Simulation summary

ordered Si0.5Ge0.5 (space group Imm2), (100) surface plane, H-capped slab of thickness 7.9 Å
functional: PBE
remark: doubtful: it includes the strain energy of another functional's geometry
surface energy relative to the bulk and H2 molecules: 0.129 J/m²

lonsdaleite germanium, (10-11) surface plane, H-capped slab of thickness 17.1 Å
functional: MS2
remark: doubtful: it includes the strain energy of another functional's geometry
surface energy relative to the bulk and H2 molecules: 0.311 J/m²

Si3GeSn2 (space group Imm2), (100) surface, 8.2 Å film, hydrogen-capped
functional: PBEsol
surface energy relative to the bulk and H2 molecules: 0.249 J/m²

wurtzite carborundum, (11-20) surface plane, H-capped slab of thickness 6.2 Å
functional: SevenNet-l3i5 (machine-learned potential)
surface energy relative to the bulk and H2 molecules: -0.080 J/m²

elemental silicon-XII, (11-20) surface plane, H-capped slab of thickness 7.0 Å
functional: LDA
remark: doubtful: it includes the strain energy of another functional's geometry
surface energy relative to the bulk and H2 molecules: -0.032 J/m²

Ge3Si (space group P3m1), (11-20) surface, 8.0 Å film, hydrogen-capped
functional: revPBE
remark: doubtful: it includes the strain energy of another functional's geometry
surface energy relative to the bulk and H2 molecules: 0.183 J/m²

Si3Ge2Sn (space group P3m1), (11-20) surface plane, H-capped slab of thickness 6.1 Å
functional: PBE
surface energy relative to the bulk and H2 molecules: 0.157 J/m²

GeSi3 (space group C2/m), (100) surface, 12.7 Å film, hydrogen-capped
functional: PBEsol
surface energy relative to the bulk and H2 molecules: 0.235 J/m²

diamond (carbon), (110) surface plane, H-capped slab of thickness 3.8 Å
functional: PBEsol
remark: doubtful: it includes the strain energy of another functional's geometry
surface energy relative to the bulk and H2 molecules: -0.831 J/m²

zincblende Sn0.5Ge0.5, (110) surface plane, H-capped slab of thickness 11.0 Å
functional: MACE-MPA-0 (machine-learned potential)
surface energy relative to the bulk and H2 molecules: 0.376 J/m²

SnSiGe2 (space group Pmn21), (100) surface, 4.1 Å film, hydrogen-capped
functional: PBE
remark: doubtful: it includes the strain energy of another functional's geometry
surface energy relative to the bulk and H2 molecules: 0.285 J/m²

hexagonal diamond Sn (space group P63/mmc), (0001) surface, 15.2 Å film, hydrogen-capped
functional: PBEsol
surface energy relative to the bulk and H2 molecules: 0.385 J/m²

ordered Si0.5Sn0.5 (space group R-3m), (10-11) surface plane, H-capped slab of thickness 3.6 Å
functional: PBEsol
surface energy relative to the bulk and H2 molecules: 0.424 J/m²

SnSi2 (space group P3m1), (11-20) surface plane, H-capped slab of thickness 8.2 Å
functional: r2SCAN+D3(BJ)
remark: doubtful: it includes the strain energy of another functional's geometry
surface energy relative to the bulk and H2 molecules: 0.246 J/m²

Ge2Si (space group Pmn21), (100) surface, 3.9 Å film, hydrogen-capped
functional: LDA
surface energy relative to the bulk and H2 molecules: 0.215 J/m²